DFT results

Calculations on a Ga atom (bonded to 4 O; to 5 O without the defect; 3.74 Å from the defect) at an O vacancy holding one H (charge -1; as H on metal; the missing O was bonded to 2 In, 1 Ga and 1 Zn; nearest metals Zn at 1.6 Å, In at 2.0 Å, In at 2.7 Å, Ga at 3.3 Å and Zn at 3.4 Å) in InGaZnO4 in a low-density amorphous state at 5.53 g/cm³ with r2SCAN (remark: such values missed their lab check; a learned potential made the glass; metals trap two of the electrons, and in HSE06 such forms are almost never as stable as charge +1; includes a lasting rearrangement of the glass) yield a quadrupole coupling C_Q of ⁷¹Ga of 32.1 MHz and a field-gradient asymmetry η of 0.35.